DFT results

PdAs2 [Pnnm] | r²SCAN | magnetization M: 0.00 μB/atom
AuPbBi [I4mm] | r²SCAN+rVV10 | magnetization M: 0.00 μB/atom
NiSe6I2 [P-1] | r²SCAN+rVV10 | magnetization M: 0.00 μB/atom
Sn4Cu3Se2I7 [P3m1] | HSE06+D3 | magnetization M: 0.00 μB/atom
WTlCsO4 [C2/m] | r²SCAN | magnetization M: 0.00 μB/atom
Ag3NaTe4 [Pnma] | r²SCAN+rVV10 | magnetization M: 0.00 μB/atom
TaTi2Ge2 [Cmmm] | r²SCAN | magnetization M: 0.00 μB/atom
KP4O6Cl [P6/mmm] | rev-vdW-DF2 | magnetization M: 0.00 μB/atom
K2Ag3BH4 [P-3] | r²SCAN+rVV10 | magnetization M: 0.00 μB/atom
MnAgSb [P4/nmm] | r²SCAN | magnetization M: 0.00 μB/atom
ZrOsSn [P-62m] | r²SCAN | magnetization M: 0.00 μB/atom
Heusler SnNi2Lu | r²SCAN | magnetization M: 0.00 μB/atom
PdRbPS4 [I4/mcm] | r²SCAN+rVV10 | magnetization M: 0.00 μB/atom
BaY2NiO5 [Immm] | r²SCAN+U | magnetization M: 0.00 μB/atom
Cd2SbI [I-42d] | r²SCAN | magnetization M: 0.00 μB/atom
TlCsI3 [Cm] | r²SCAN | magnetization M: 0.00 μB/atom
SnHf2N MAX phase | r²SCAN | magnetization M: 0.00 μB/atom
Pd2BaP2 [I4/mmm] | r²SCAN+rVV10 | magnetization M: 0.00 μB/atom
CoCuSr2O5 [I4mm] | r²SCAN (remark: the magnetic order is undecided) | magnetization M: 0.22 μB/atom
AlMnLa3S7 [P63] | r²SCAN | magnetization M: 0.00 μB/atom
PbBaNa2 [Pmmn] | r²SCAN+rVV10 | magnetization M: 0.00 μB/atom
K2RbBN2 [I4/mmm] | r²SCAN | magnetization M: 0.00 μB/atom
Zr2GaLu3F20 [Pmn21] | r²SCAN | magnetization M: 0.00 μB/atom
KZn2O4B [R3] | r²SCAN | magnetization M: 0.00 μB/atom